Calculated properties

PBEsol gives potassium hexafluoroiridate(V) in R3̄m, no. 166 a lowest optical phonon frequency at Γ (imaginary shown as negative) of -26.04 cm-1.
PBEsol gives In substituting for V (site 1 of 3) in HfV3O8 in Pmmm (1 in 9) a substitution energy E_sub of 2.55 eV.
HLE17 predicts that a 2D form of MoSSe in Pmma, no. 51 (layer number N = 1) has an ionization energy of 7.00 eV.
MACE-MPA-0 (machine-learned potential) gives Bi2Sb2AsP3 in Cm an atomic volume of 26.3 Å^3/atom.